* Ti2Si (P63/mmc): WC (remark: doubtful: it includes the strain energy of another functional's geometry) energy relative to the P6̄2m phase 48.00 meV/atom